Computed values

With r2SCAN, we obtain for tetragonal C2SiTi (P-4m2) an average electron effective mass of 0.47 m_e. Calculations on BaSr2CaSb2O (I4mm) with r2SCAN yield an average electron effective mass of 0.24 m_e.